Simulation summary

We ran PBEsol + Kubo-Greenwood on randomly placed Al vacancies in Al3Ti (I4/mmm) (D022 structure, 3.1 per 100 lattice sites, or 4% of the Al sites, atoms at rest, averaged over directions) (remark: not checked against measurements) and found that its residual resistivity is 67.1 μΩ cm and its residual resistivity per defect concentration is 21 μΩ cm per % of sites.
We ran r²SCAN + Kubo-Greenwood on PBEsol geometries on randomly placed Al atoms on Hf sites in HfN (Fm-3m) (5.8 per 100 lattice sites, or 12% of the Hf sites, atoms at rest, averaged over directions) (remark: not checked against measurements) and found that its residual resistivity is 26.8 μΩ cm and its residual resistivity per defect concentration is 4.6 μΩ cm per % of sites.
When the amorphous phase of Ru65O35 (quenched from the liquid, stationary atoms) is calculated with PBEsol + Kubo-Greenwood (remark: the same calculation in r2SCAN missed its lab check on glasses; not fully relaxed; a learned potential made the glass), the residual resistivity is 161 μΩ cm.
When randomly placed Si atoms on Mo sites in Mo3Si (Pm-3n) (mean over directions with stationary atoms, defect-to-lattice-site ratio 12.0:100, or 16% of the molybdenum positions) is calculated with r²SCAN + Kubo-Greenwood on PBEsol geometries (remark: not checked against measurements), the residual resistivity is 120 μΩ cm and the residual resistivity per defect concentration is 10 μΩ cm per % of sites.
We ran r²SCAN + Kubo-Greenwood on PBEsol geometries on antisite disorder in RuSi (Pm-3m) (S_LRO = 0.91, versus 1 for the ordered crystal and 0 for random site occupancy, static ions, orientational average) (remark: not checked against measurements) and found that its residual resistivity is 129 μΩ cm.
When the amorphous phase of Ta48Al12C40 (quenched from the liquid, stationary atoms) is calculated with PBEsol + Kubo-Greenwood (remark: the same calculation in r2SCAN missed its lab check on glasses; some light atoms bonded to each other; one sample is partly crystalline; a learned potential made the glass), the residual resistivity is 202 μΩ cm.
We ran PBEsol + Kubo-Greenwood on randomly placed N vacancies in Ta2N (P-3m1) (mean over directions with stationary atoms, defect-to-lattice-site ratio 6.1:100, or 18% of the nitrogen positions) (remark: not checked against measurements; a cell changed shape, which a film might not allow) and found that its residual resistivity is 79.2 μΩ cm and its residual resistivity per defect concentration is 13 μΩ cm per % of sites.
When the amorphous phase of Cu80Si20 (quenched from the liquid, stationary atoms) is calculated with r²SCAN + Kubo-Greenwood on PBEsol geometries (remark: this method missed its lab check on glasses; over 15% unsure, as the sampled cells differ; a learned potential made the glass), the residual resistivity is 93.5 μΩ cm.
When antisite disorder in Rh2Si (Pnma) (S_LRO = 0.74, versus 1 for the ordered crystal and 0 for random site occupancy, static ions, orientational average) is calculated with LDA + Kubo-Greenwood on PBEsol geometries (remark: not checked against measurements; the perfect host distorts too), the residual resistivity is 144 μΩ cm.
When randomly placed Sc vacancies in Al2Sc (Fd-3m) (5.9 per 100 lattice sites, or 18% of the Sc sites, atoms at rest, averaged over directions) is calculated with LDA + Kubo-Greenwood on PBEsol geometries (remark: not checked against measurements), the residual resistivity is 94.7 μΩ cm and the residual resistivity per defect concentration is 16 μΩ cm per % of sites.
We ran PBEsol + Kubo-Greenwood on randomly placed Y vacancies in Al2Y (Fd-3m) (mean over directions with stationary atoms, defect-to-lattice-site ratio 5.9:100, or 18% of the yttrium positions) (remark: not checked against measurements) and found that its residual resistivity is 106 μΩ cm and its residual resistivity per defect concentration is 18 μΩ cm per % of sites.
We ran LDA + Kubo-Greenwood on PBEsol geometries on randomly placed Cu atoms on Ru sites in RuAl (Pm-3m) (mean over directions with stationary atoms, defect-to-lattice-site ratio 6.1:100, or 12% of the ruthenium positions) (remark: not checked against measurements) and found that its residual resistivity is 26.9 μΩ cm and its residual resistivity per defect concentration is 4.4 μΩ cm per % of sites.
When randomly placed interstitial H atoms in Rh (Fm-3m) (defect-to-lattice-site ratio 5.8:100, frozen ions, orientationally averaged) is calculated with LDA + Kubo-Greenwood on PBEsol geometries (remark: not checked against measurements; the extrapolation to zero broadening is over 20% unsure; may be somewhat high, as the method gives the perfect crystal a resistivity too), the residual resistivity is 1.3 μΩ cm and the residual resistivity per defect concentration is 0.23 μΩ cm per % of sites.
We ran r²SCAN + Kubo-Greenwood on PBEsol geometries on randomly placed N atoms on C sites in TaC (Fm-3m) (mean over directions with stationary atoms, defect-to-lattice-site ratio 12.0:100, or 24% of the carbon positions) (remark: not checked against measurements) and found that its residual resistivity is 21.2 μΩ cm and its residual resistivity per defect concentration is 1.8 μΩ cm per % of sites.
When randomly placed Cl atoms on C sites in TiC (Fm-3m) (mean over directions with stationary atoms, defect-to-lattice-site ratio 5.8:100, or 12% of the carbon positions) is calculated with PBEsol + Kubo-Greenwood (remark: not checked against measurements), the residual resistivity is 104 μΩ cm and the residual resistivity per defect concentration is 18 μΩ cm per % of sites.
We ran LDA + Kubo-Greenwood on PBEsol geometries on randomly placed Au vacancies in AuAl2 (Fm-3m) (mean over directions with stationary atoms, defect-to-lattice-site ratio 5.8:100, or 17% of the gold positions) (remark: not checked against measurements; spin-orbit coupling, which is left out, would probably raise it; many defects may have changed form on relaxing) and found that its residual resistivity is 24.8 μΩ cm and its residual resistivity per defect concentration is 4.3 μΩ cm per % of sites.